Calculated properties

At the PBE level, a (110) slab of CoNiSnSi (P4mm, #99) (4.5 Å film) shows a work function of 4.5 eV.